compound & case & theory & remark & atoms-in-molecules (AIM) charge on the Zn undergoing attack [e] & Bader charge on the leaving O atom [e] & atoms-in-molecules (AIM) net charge of the molecule's attacking hydrogen [e] & net Bader charge on the transferring H [e] \\
\hline
a-Zn$_{2}$SiO$_{4}$ & reaction Zn-O + H2 → Zn-H + H-O of one molecule with one Zn-O bond, after reaction at a representative 1.87 Å Zn–O bond, attacked Zn with 4 O neighbours, leaving O with 1 Si and 2 Zn at 111°, 127° to the bond & r2SCAN+rVV10 & a learned potential made the glass; reducing the cations instead may be far more favourable & 1.11 & -1.47 & -0.35 & 0.61 \\